DFT results

According to DFT-LDA, SrTlBr3 in R3c, no. 161 has a ΔEf of -1.81 eV/atom.
At the SevenNet-0 (machine-learned potential) level, Rb2HOCl in P21/m, no. 11 shows a ΔEf of -1.61 eV/atom.
According to r2SCAN+D3(BJ), Cd2BeS2Te in P3m1 has a ΔEf of -0.58 eV/atom.
According to rev-vdW-DF2, Zn2Pd3Cd2Mg in Immm, no. 71 (remark: doubtful: it includes the strain energy of another functional's geometry) has a ΔEf of -0.41 eV/atom.
According to r2SCAN+SOC, GaInIr2 in P4/mmm, no. 123 has a ΔEf of -0.28 eV/atom.
At the DFT (PBEsol) level, NbRh2Pd in P4/mmm shows a ΔEf of -0.49 eV/atom.
At the r2SCAN+D3(BJ) level, Sn2AgCu2 in P-3m1, no. 164 shows a ΔEf of 0.11 eV/atom.
According to r2SCAN meta-GGA, MoScB2 in Amm2, no. 38 has a ΔEf of -0.63 eV/atom.
At the r2SCAN meta-GGA level, OsAgCsO4 in I-4, no. 82 shows a ΔEf of -1.01 eV/atom.
At the r2SCAN+rVV10 level, Be3CdSTe3 in R3m, no. 160 shows a ΔEf of -0.52 eV/atom.
At the DFT (PBEsol) level, InPd5 in P4/mmm, no. 123 shows a ΔEf of -0.21 eV/atom.
According to r2SCAN meta-GGA, CuNiSc in Imma, no. 74 has a ΔEf of -0.37 eV/atom.